Computed values

double perovskite BiLuSr₂O₆
functional: r2SCAN meta-GGA
smallest commensurate supercell area on Ge(001) with at most 2% strain: 241 Å²
epitaxial strain on Ge(001) (best simple match): 3.9 %

orthorhombic Ni₆Fe₅Ge [No. 71]
functional: r2SCAN meta-GGA
smallest commensurate supercell area on Ge(001) with at most 2% strain: 129 Å²
epitaxial strain on Ge(001) (best simple match): 11.6 %